| compound | symmetry | system | functional | remark | maximum zone-center phonon frequency (no LO-TO splitting) [cm-1] |
|---|---|---|---|---|---|
| MgCd3S3Te | Pmn2_1 | constrained to the MgHg3S3Te lattice | HSE06 | without LO-TO splitting | 328 |